Calculated properties

* bare TiN(100) compared with a-Si3N4 terminated by 4.3 NH2 and 4.3 NH groups per nm², initial uptake of bis(ethylcyclopentadienyl)ruthenium after the inhibitor butanethiol (100 Pa; a layer with a one-molecule gap in each cell wherever it stays), precursor at 10 Pa: transition-state theory on r2SCAN+rVV10 (no better than guessing on published processes) (remark: this method missed its lab check on sticking probabilities; first steps on ideal surfaces, not a film's selectivity; one patch of a glass that a learned potential made; the slab has a lower form; this approach missed its lab check on selectivity; uptake on Si3N4 is rough; uptake on TiN(100) is rough) log10(rate on TiN(100) / rate on Si3N4) at 150 °C -7.1, log10(rate on TiN(100) / rate on Si3N4) at 250 °C -5.7, log10(rate on TiN(100) / rate on Si3N4) at 350 °C -4.7